At the linear response in PBEsol level, tetragonal LiZn2SnO4 in I-42m, tetragonal shows a λe-ph of 0.85.

At the linear response in PBEsol level, monoclinic NbMo4N3 in C2/m, monoclinic shows a λe-ph of 1.24.

At the linear response in r2SCAN level, cubic NiCu3Be4 in Im-3m, cubic (spin-orbit: if heavy) shows a λe-ph of 0.35.

According to linear response in r2SCAN, rhombohedral Li2MgB2 in R-3m, rhombohedral (spin-orbit: if heavy) has a λe-ph of 0.45.